Q: What does DD-PBE0 on HSE06 geometries give for substitutional sulfur adjacent to substitutional gallium (S_Ge–Ga_Ge) in Ge (at the measured lattice, charge 0, spin 1/2, about C3v symmetry, nucleus: S with 3 Ge at 2.48 to 2.49 Å and 1 Ga at 2.52 Å, part of the defect, 2.48 Å from the atom with the most spin) (remark: the cell is far too small for this state; sensitive to the k-mesh; the isotropic part lacks core polarization)?
A: The ³³S hfcc a_iso is 188 MHz and the uniaxial hyperfine constant (A∥ − a)/2 of sulfur-33 is 3.10 MHz.